First-principles data

HSE06 gives Fe5Pt4Co [P4/mmm, No. 123] an E_f of -0.49 eV/atom.